DFT results

At the rev-vdW-DF2 level, Mo in place of one Al atom 2.2 Å below the Al/Rh-terminated RhAl(110) surface (remark: this method missed its lab check on pure metals) shows an E$_{sub}$ (Mo replacing Al, solid Mo and Al as references) of 2.85 eV and an E$_{segr}$ from a like site at 4.3 Å depth to this site (negative if exothermic) of -0.60 eV.
At the LAK + Boltzmann transport with a constant relaxation time level, Ca$_{2}$Pd$_{3}$Sb$_{4}$ (I4/mmm) (after r2SCAN structural relaxation) (remark: the same calculation in r2SCAN missed its lab check on Hall coefficients for a constant mean free path; a component's sign depends on the scattering that is assumed; may not be converged; so anisotropic that a polycrystal's value can lie far from the mean) shows an ordinary low-field Hall coefficient R$_{H}$ for B ∥ a at 295 K (negative for electrons) of 1.18 ×10⁻¹⁰ m³/C, an ordinary Hall resistivity per unit field ρ$_{H}$/B at 295 K for weak B along c (negative for electron-like conduction) of -3.73 ×10⁻¹⁰ m³/C and a directional mean of the ordinary Hall coefficient for ω$_{cτ}$ ≪ 1 at 295 K (R$_{H}$ < 0 for electrons) of -0.461 ×10⁻¹⁰ m³/C.
According to r2SCAN+rVV10//rev-vdW-DF2, the reaction Mo(N(CH3)2)4(g) + 2 SiH3CH3(g) → MoSi2(s) + 2 HN(CH3)2(g) + 2 CH3NCH2(g) + 2 H2(g) + 2 CH4(g) (remark: this method missed its lab check, putting depositions too far uphill) has an E$_{elec}$(products) − E$_{elec}$(reactants) of -1.39 eV, a Gibbs free energy of reaction at 200 °C and 1 bar partial pressure of each gas of -4.59 eV, a Gibbs free energy of reaction at 300 °C and 1 bar partial pressure of each gas of -5.22 eV and a Gibbs free energy of reaction at 400 °C and 1 bar partial pressure of each gas of -5.86 eV.
At the r2SCAN+rVV10 level, (In, Ta):HfO$_{2}$, antipolar orthorhombic Pbca, In/(all cations) = 12.5%, Ta/(all cations) = 12.5% (zero stress, one Hf$_{24}$In$_{4}$Ta$_{4}$O$_{64}$ special quasirandom structure (SQS)) (remark: not checked against measurements) shows a relative energy with respect to the ferroelectric Pca2_1 phase of -17.6 meV per formula unit.
At the transition-state theory on r2SCAN+rVV10 level, the reaction HfCl4 → HfCl3* + Cl* at a full inhibitor layer of CF3COOH (bound by CF3COOH → C2O2F3* + ½ H2; 6.3 per nm²) on clean Ru(0001) surface (at a gas pressure of 10 Pa, in a 1.57 nm² simulation cell) (remark: not checked against measurements; the inhibitors move aside, over an unknown barrier; with estimated vibrations) shows a log10(A / s⁻¹) for the reaction from the adsorbed state at 250 °C of 12.0 and a base-10 logarithm of the unimolecular rate constant from the adsorbed state in s⁻¹ at 250 °C of -8.6.
At the RPBE on rescaled r2SCAN geometries level, a free-standing 1.81 nm thick (111) film of Ta (Im-3m) (19 atomic layers, 300 K, current along [1-21]) (remark: not checked against measurements; functionals differ widely on its moments) shows a width-normalized ballistic conductance of 16.9 G₀/nm, a ballistic conductance per unit area of 0.716 ×10¹⁵ S/m², an area-normalized ballistic conductance relative to bulk of 0.421 and a σ/σ$_{bulk}$ (same constant τ) of 0.179.
At the PBE0-D3(BJ) level, gaseous Cu(nacnac)(CO) (nacnac: N,N'-dimethyl-2,4-pentanediiminato) shows a total dipole moment of 0.98 D, an E(HOMO) of -5.34 eV, a calculated frontier orbital energy gap of 4.16 eV, a zero-point energy (ZPE) of 530.8 kJ mol⁻¹, a standard molar entropy at 298 K of 486 J/(mol K) and a harmonic frequency of the mode with the highest IR intensity of 2155 cm⁻¹.
At the DFT-r2SCAN level, C15 ZrMo2 (Fd-3m) (remark: not checked against measurements) shows an EPC constant λ of 0.291, a transport e-ph coupling strength λ$_{tr}$ of 0.301 and a logarithmic mean phonon energy, ω$_{log}$ of 18.8 meV.
According to DFT-r2SCAN, the tetragonal P42/nmc phase of Hf$_{0.5}$Zr$_{0.5}$O$_{2}$ with Al (6.25% of cation sites) and Gd (6.25% of cation sites), charge-balanced by vacancies on 3.12% of the O sublattice (zero stress, one Hf$_{14}$Zr$_{14}$Al$_{2}$Gd$_{2}$O$_{62}$ special quasirandom structure (SQS)) (remark: not checked against measurements; the tetragonal cell is distorted, and is tetragonal only on average) has a pseudocubic lattice parameter, shortest axis of 5.108 Å, an intermediate axis length of the pseudocubic unit cell of 5.112 Å and a maximum pseudocubic lattice parameter of 5.169 Å.
At the r2SCAN+rVV10 on rescaled rev-vdW-DF2 geometries level, subsurface O interstitial in Rh(110) (1.6 O nm⁻², minimum-energy site for 2.15 Å ≤ depth ≤ 4.3 Å) (remark: the same calculation in rev-vdW-DF2 missed its lab check on pure metals) shows an energy of absorption of oxygen with respect to gaseous H$_{2}$O minus H$_{2}$ (negative when exothermic) of 3.46 eV and an energy relative to the adsorbed state O* of 3.32 eV.
At the r2SCAN + a Boltzmann size-effect model level, LiC$_{6}$ (P6/mmm) (grain-boundary-free, perfectly rough surfaces (p = 0), orientationally averaged) (remark: not checked against measurements; its bulk resistivity comes from a calculation that missed its lab check) shows a film resistivity ρ at t = 5 nm, T = 295 K of 26.7 μΩ·cm, a film resistivity ρ at t = 10 nm, T = 295 K of 17.7 μΩ·cm, a film resistivity ρ at t = 20 nm, T = 295 K of 12.5 μΩ·cm and a film resistivity ρ at t = 50 nm, T = 295 K of 8.92 μΩ·cm.
According to PBE0-D3(BJ)//ωB97X-D3(BJ), gaseous C2F2 (name: difluoroacetylene) (remark: this method's mean absolute error is over its lab check's limit) has an EA_adiab of 0.61 eV.